{"compound": "SnBiSbTe4", "space_group": "#160", "method": "PET-MAD-S 1.6 (machine-learned potential)", "remark": "doubtful: it includes the strain energy of another functional's geometry", "formation energy from the elements [eV per atom]": -0.23}
{"compound": "WMoSe4 (tungsten molybdenum selenide)", "space_group": "#164", "system": "neutral Mo-site vacancy (V(Mo)), 36-site supercell, all Δμ = 0 relative to the elemental phases", "method": "PBE+D3(BJ)", "ΔEf [eV]": 5.45}